Simulation summary

When neutral Va_Ni (next to 7 Si and 1 V) in V2CoNi2Si4 [P3m1] (36-atom supercell, referenced to the pure elements) is calculated with mBEEF (remark: doubtful: it includes the strain energy of another functional's geometry), the formation energy is 2.89 eV.

We ran r2SCAN on neutral Va_Pb in CaPb4S5 [I4/m] (30-atom supercell, referenced to the pure elements) and found that its formation energy is 2.83 eV.

When neutral Ga_V in VMo3Ga2C2 [P3m1] (32-atom supercell, referenced to the pure elements) is calculated with r2SCAN+D3(BJ)+SOC, the formation energy is 2.85 eV.

When neutral Va_Sn in Ti2ZnSn [P4/mmm] (32-atom supercell, referenced to the pure elements) is calculated with r2SCAN, the formation energy is 3.17 eV.

When neutral H_i in CsCdVCl6 [P312] (27-atom supercell, referenced to the pure elements) is calculated with PBEsol, the formation energy is 0.74 eV.

When neutral Cu_i in Na2CdSiSe4 [I-42m] (32-atom supercell, referenced to the pure elements) is calculated with PET-OMAD-S (machine-learned potential), the formation energy is 1.11 eV.

When a neutral Ir-on-Si antisite in Ca2Ir3Si [R-3m] (24-atom cell, from the pure elements) is calculated with MACE-MPA-0 (machine-learned potential), the formation energy is 0.90 eV.

When neutral Li_i in HfTi2O6 [P1] (36-atom supercell, referenced to the pure elements) is calculated with PBEsol, the formation energy is -2.14 eV.

We ran HSE06 on neutral Va_P (site 1 of 2) in B3P2As [P3m1] (24-atom supercell, referenced to the pure elements) (remark: doubtful: it includes the strain energy of another functional's geometry) and found that its formation energy is 5.05 eV.

When a neutral Pd vacancy in MnPd2Au [P4/mmm] (32-atom cell, from the pure elements) is calculated with PBEsol, the formation energy is 1.64 eV.

When neutral Rh_Mo in MoRh7 [Fm-3m] (Mo-rich environment, 32 atoms per supercell) is calculated with r2SCAN, the formation energy is 0.68 eV.

When a neutral F vacancy (site 6 of 6) in Ag3SbF12 [P-1] (32-atom cell, from the pure elements) is calculated with LDA (remark: doubtful: it includes the strain energy of another functional's geometry), the formation energy is 3.28 eV.

We ran LDA on neutral C_i in A15 Mo3Ge (Ge-rich environment, 32 atoms per supercell) (remark: doubtful: it includes the strain energy of another functional's geometry) and found that its formation energy is 3.87 eV.

We ran optB86b-vdW on neutral Va_Si (10-fold site) in TiTaNi2Si2 [Amm2] (24-atom supercell, referenced to the pure elements) (remark: doubtful: it includes the strain energy of another functional's geometry) and found that its formation energy is 2.03 eV.

When neutral Va_Te (next to 2 Bi and 4 In) in In3BiTe4 [I4/mmm] (32-atom supercell, referenced to the pure elements) is calculated with r2SCAN, the formation energy is 1.29 eV.

We ran r2SCAN+SOC on neutral Va_Pd (site 1 of 2) in Pd6CuGa [P4/mmm] (32-atom supercell, referenced to the pure elements) and found that its formation energy is 1.10 eV.

When neutral Va_Se (site 3 of 3) in ordered Hg0.25Zn0.75Se0.75Te0.25 [P3m1] (32-atom supercell, referenced to the pure elements) is calculated with HSE06 (remark: doubtful: it includes the strain energy of another functional's geometry), the formation energy is 4.04 eV.

When a neutral As vacancy (site 1 of 5) in InAl7PAs7 [Cm] (32-atom cell, from the pure elements) is calculated with r2SCAN, the formation energy is 4.52 eV.

When neutral In_Al (site 1 of 3) in In3GaAl3P7 [Imm2] (28-atom supercell, referenced to the pure elements) is calculated with HSE06 (remark: doubtful: it includes the strain energy of another functional's geometry), the formation energy is 0.79 eV.

When neutral Ti_V (site 3 of 3) in TiV3O6 [R3m] (30-atom supercell, referenced to the pure elements) is calculated with PBEsol, the formation energy is -1.05 eV.

We ran HSE06 on neutral H_i in Hf2RuRh [Fm-3m] (32-atom supercell, referenced to the pure elements) (remark: doubtful: it includes the strain energy of another functional's geometry) and found that its formation energy is 0.16 eV.

We ran MACE-MPA-0 (machine-learned potential) on a neutral Ir interstitial in BaPtIrGe2 [I-4m2] (25-atom cell, from the pure elements) and found that its formation energy is 1.68 eV.

When neutral Al_Pt (site 1 of 2) in Pt3Cu2Al10 [C2/m] (45-atom supercell, referenced to the pure elements) is calculated with r2SCAN+SOC (remark: doubtful: it includes the strain energy of another functional's geometry), the formation energy is 2.98 eV.

We ran PET-OMAD-S (machine-learned potential) on a neutral Ca vacancy (site 2 of 2) in CaPtAs [P-6m2] (36-atom cell, from the pure elements) and found that its formation energy is 3.90 eV.